Computed values

Task: estimate the r²SCAN result for Si substituting for Ga (next to 3 As and 1 P) in Ga3Al3PAs5 (space group Pmm2) (1 in 6) (remark: doubtful).
Answer: substitution energy 1.77 eV

Q: What does r²SCAN give for a Cu_Rh center in Mg3Rh3In (space group R-3m) (1/12 substitution)?
A: The substitution energy is 0.96 eV.

Task: estimate the r²SCAN-L result for Na substituting for Ta in theta-TaN (space group P-6m2) (1 in 18) (remark: doubtful: it includes the strain energy of another functional's geometry).
Answer: substitution energy 3.57 eV

Q: What does GGA-PBEsol give for Ag substituting for Cu in NaCuZrS3 (space group Cmcm) (1 in 6)?
A: The substitution energy is 0.90 eV.

Task: estimate the r²SCAN result for Er substituting for La in tetragonal LaVO4 (space group I41/amd) (1 in 6).
Answer: substitution energy 0.27 eV

Task: estimate the GGA-PBEsol result for a Sb_Te center (6-fold site) in La2Te3MoO12 (space group Pnma) (1/12 substitution).
Answer: substitution energy 0.44 eV

Task: estimate the MACE-MPA-0 (machine-learned potential) result for a P_Se center in Cu3NbSeTe3 (space group R3m) (1/4 substitution).
Answer: substitution energy 1.19 eV

Task: estimate the HSE result for I substituting for Te (next to 2 Cd and 2 Mg) in MgCd2STe2 (space group Cm) (1 in 12) (remark: doubtful: it includes the strain energy of another functional's geometry).
Answer: substitution energy 1.16 eV